Q: What does PET-MAD corrected by r2SCAN give for ZnBeSi2O6 (C2) (temperature: 1200)?
A: The average linear CTE (300–1200 K, MD with a DFT-corrected MLIP) is 1.5 ppm/K, the max-to-min spread Δα of the lattice-parameter expansion coefficients between 300 and 1200 K in MD simulations using a DFT-corrected interatomic potential is 7.8 ppm/K and the abs(mean α_L) over 300–1200 K is 1.5 ppm/K.

Q: What does PET-OMat corrected by r2SCAN, by classical dynamics give for BaSm2PtO5 (P4/mbm, No. 127)?
A: The average linear CTE (300–1200 K, MD with a DFT-corrected MLIP) is 12.8 ppm/K.

Task: estimate the PET-MAD corrected by r2SCAN result for tantalum pentoxide (I41/amd, No. 141) (temperature: 1200).
Answer: average linear CTE (300–1200 K, MD with a DFT-corrected MLIP) 1.9 ppm/K, max-to-min spread Δα of the lattice-parameter expansion coefficients between 300 and 1200 K in MD simulations using a DFT-corrected interatomic potential 6.5 ppm/K and abs(mean α_L) over 300–1200 K 1.9 ppm/K

Q: What does PET-MAD corrected by r2SCAN give for aluminum phosphate (Cc, No. 9) (temperature: 1200)?
A: The average linear CTE (300–1200 K, MD with a DFT-corrected MLIP) is 6.8 ppm/K and the abs(mean α_L) over 300–1200 K is 6.8 ppm/K.

Task: estimate the PET-MAD corrected by r2SCAN, by classical dynamics result for LuCuMo2O8 (P-1) (temperature: 1200).
Answer: average linear CTE (300–1200 K, MD with a DFT-corrected MLIP) 12.0 ppm/K

Task: estimate the PET-MAD corrected by r2SCAN, by classical dynamics result for thorite (thorium silicate) (temperature: 1200).
Answer: average linear CTE (300–1200 K, MD with a DFT-corrected MLIP) 4.5 ppm/K

Task: estimate the PET-MAD corrected by r2SCAN, by classical dynamics result for tetragonal zircon bismuth vanadate (temperature: 1200).
Answer: average linear CTE (300–1200 K, MD with a DFT-corrected MLIP) 10.3 ppm/K

Task: estimate the PET-MAD corrected by r2SCAN result for TlTaWO6 (Ima2, No. 46).
Answer: average linear CTE (300–1200 K, MD with a DFT-corrected MLIP) 2.7 ppm/K and abs(mean α_L) over 300–1200 K 2.7 ppm/K

Q: What does PET-MAD corrected by r2SCAN give for Ba3Y4O9 (R32) (temperature: 1200)?
A: The average linear CTE (300–1200 K, MD with a DFT-corrected MLIP) is 11.5 ppm/K and the abs(mean α_L) over 300–1200 K is 11.5 ppm/K.

Q: What does PET-MAD corrected by r2SCAN give for Ba2Nb5O9 (P4/mmm, No. 123) (temperature: 1200)?
A: The average linear CTE (300–1200 K, MD with a DFT-corrected MLIP) is 9.8 ppm/K, the max-to-min spread Δα of the lattice-parameter expansion coefficients between 300 and 1200 K in MD simulations using a DFT-corrected interatomic potential is 0.5 ppm/K and the abs(mean α_L) over 300–1200 K is 9.8 ppm/K.

Task: estimate the PET-MAD corrected by r2SCAN result for CsTa3O6(SeO3)2 (P-3m1, No. 164).
Answer: average linear CTE (300–1200 K, MD with a DFT-corrected MLIP) 14.1 ppm/K, abs(mean α_L) over 300–1200 K 14.1 ppm/K and max-to-min spread Δα of the lattice-parameter expansion coefficients between 300 and 1200 K in MD simulations using a DFT-corrected interatomic potential 32.6 ppm/K

Q: What does PET-MAD corrected by r2SCAN give for SrBeSiO4 (P63, No. 173) (temperature: 1200)?
A: The average linear CTE (300–1200 K, MD with a DFT-corrected MLIP) is 12.4 ppm/K and the abs(mean α_L) over 300–1200 K is 12.4 ppm/K.